Simulation summary

With GGA-PBEsol, we obtain for CoAgAl2(110) in P4/mmm (film thickness 8.1 Å) a mean nearest-neighbor separation of 2.490 Å, a vertical distance between the film's topmost and bottommost nuclei of 6.201 Å and a shortest interatomic distance of 2.331 Å.
With GGA-PBEsol, we obtain for the (001) surface of alpha-PbO2-type GeO2 in Pbcn (9.6 Å film) a mean nearest-neighbor separation of 1.797 Å, a vertical distance between the film's topmost and bottommost nuclei of 9.190 Å and a shortest interatomic distance of 1.744 Å.
Calculations on the (110) surface of MgO in Fm-3m (8.9 Å film) with GGA-PBEsol yield a mean nearest-neighbor separation of 2.035 Å, a vertical distance between the film's topmost and bottommost nuclei of 7.365 Å and a shortest interatomic distance of 2.005 Å.
Calculations on a nanosheet of ZrSeTe in P3m1 (2 ML) with PBE+D3(BJ) yield a mean nearest-neighbor separation of 2.748 Å, a thickness d from the bottommost to the topmost atom of 9.777 Å and an average layer-to-layer distance of 6.355 Å.
With GGA-PBE, we obtain for orthorhombic iron ditelluride(010) (film thickness 15.6 Å) (remark: doubtful) a mean nearest-neighbor separation of 2.519 Å, a vertical distance between the film's topmost and bottommost nuclei of 14.46 Å and a shortest interatomic distance of 2.427 Å.
Calculations on MnP-type nickel monosilicide(001) (film thickness 11.3 Å) with GGA-PBE yield a mean nearest-neighbor separation of 2.285 Å, a vertical distance between the film's topmost and bottommost nuclei of 9.954 Å and a shortest interatomic distance of 2.261 Å.
With GGA-PBEsol, we obtain for a film, in (100) orientation, of stannic oxide (thickness of about 12 Å, with substitution of the outermost O by S) a mean nearest-neighbor separation of 2.106 Å, a thickness d from the bottommost to the topmost atom of 12.88 Å and a distance from a substituent to the closest unsubstituted atom of the slab of 2.377 Å.
With GGA-PBEsol, we obtain for Ti6GaAl5(001) in C2/m (film thickness 5.9 Å) a mean nearest-neighbor separation of 2.766 Å, a vertical distance between the film's topmost and bottommost nuclei of 3.951 Å and a shortest interatomic distance of 2.750 Å.
With GGA-PBE, we obtain for the (100) surface of LiP5 in Pna21 (15.8 Å film) a mean nearest-neighbor separation of 2.274 Å, a vertical distance between the film's topmost and bottommost nuclei of 14.49 Å and a shortest interatomic distance of 2.193 Å.
With PBE+D3(BJ), we obtain for a nanosheet of MoSTe in R3m (3 ML) a mean nearest-neighbor separation of 2.514 Å, a thickness d from the bottommost to the topmost atom of 16.07 Å and an average layer-to-layer distance of 6.341 Å.
With GGA-PBE, we obtain for Hf3CN2(10-10) in P-3m1 (film thickness 8.4 Å) a mean nearest-neighbor separation of 2.138 Å, a vertical distance between the film's topmost and bottommost nuclei of 7.084 Å and a shortest interatomic distance of 2.019 Å.
With GGA-PBE, we obtain for Si4C3Ge(010) in Cm (film thickness 8.1 Å) a mean nearest-neighbor separation of 1.924 Å, a vertical distance between the film's topmost and bottommost nuclei of 8.283 Å and a shortest interatomic distance of 1.786 Å.
With GGA-PBE, we obtain for Mg3Ru2(001) in P4132 (film thickness 7.0 Å) a mean nearest-neighbor separation of 2.626 Å, a vertical distance between the film's topmost and bottommost nuclei of 6.497 Å and a shortest interatomic distance of 2.412 Å.
Calculations on Si2CGe(100) in Pmn21 (film thickness 5.0 Å) with GGA-PBE yield a mean nearest-neighbor separation of 2.002 Å, a vertical distance between the film's topmost and bottommost nuclei of 4.556 Å and a shortest interatomic distance of 1.813 Å.
With GGA-PBEsol, we obtain for covellite copper monosulfide(0001) (film thickness 13.5 Å) a mean nearest-neighbor separation of 2.195 Å, a vertical distance between the film's topmost and bottommost nuclei of 10.76 Å and a shortest interatomic distance of 2.168 Å.
Calculations on CrB-type vanadium monoboride(001) (film thickness 4.5 Å) with GGA-PBE yield a mean nearest-neighbor separation of 1.970 Å, a vertical distance between the film's topmost and bottommost nuclei of 2.868 Å and a shortest interatomic distance of 1.751 Å.
With r²SCAN, we obtain for ε-iron monosilicide(001) (film thickness 11.1 Å) a mean nearest-neighbor separation of 2.290 Å, a vertical distance between the film's topmost and bottommost nuclei of 9.796 Å and a shortest interatomic distance of 2.259 Å.
Calculations on SnGeO4(010) in Cmmm (film thickness 9.8 Å) with GGA-PBEsol yield a mean nearest-neighbor separation of 1.938 Å, a vertical distance between the film's topmost and bottommost nuclei of 9.038 Å and a shortest interatomic distance of 1.859 Å.
Calculations on Ga3PAsSb(11-20) in P3m1 (film thickness 4.1 Å) with GGA-PBEsol yield a mean nearest-neighbor separation of 2.389 Å, a vertical distance between the film's topmost and bottommost nuclei of 2.998 Å and a shortest interatomic distance of 2.290 Å.
With r²SCAN, we obtain for the (100) surface of ThBi2 in P4/nmm (11.3 Å film) a mean nearest-neighbor separation of 3.210 Å, a vertical distance between the film's topmost and bottommost nuclei of 9.355 Å and a shortest interatomic distance of 3.122 Å.
With LDA, we obtain for MoSn2(0001) in P6222 (film thickness 12.3 Å) a mean nearest-neighbor separation of 2.754 Å, a vertical distance between the film's topmost and bottommost nuclei of 10.07 Å and a shortest interatomic distance of 2.652 Å.
Calculations on the (100) surface of Pt2GeSi in Pmn21 (5.4 Å film) with GGA-PBEsol yield a mean nearest-neighbor separation of 2.406 Å, a vertical distance between the film's topmost and bottommost nuclei of 3.785 Å and a shortest interatomic distance of 2.365 Å.
Calculations on Ta2MoCo9(0001) in R-3m (film thickness 6.1 Å) with GGA-PBEsol yield a mean nearest-neighbor separation of 2.461 Å, a vertical distance between the film's topmost and bottommost nuclei of 4.075 Å and a shortest interatomic distance of 2.449 Å.
With GGA-PBE, we obtain for K2PdC2(11-20) in P-3m1 (film thickness 5.2 Å) a mean nearest-neighbor separation of 2.021 Å, a vertical distance between the film's topmost and bottommost nuclei of 3.249 Å and a shortest interatomic distance of 1.272 Å.